Calculated properties

| compound | space group | system | method | CBM depth below vacuum [eV] |
|---|---|---|---|---|
| trigonal MgZnO2 (11-20) | P3m1, trigonal | t_film = 4.9 Å | PBE+D3 | 3.1 |
| diamond-cubic Ge | Fd-3m | (111) surface, 16.4 Å film, hydrogen-capped | r2SCAN | 3.9 |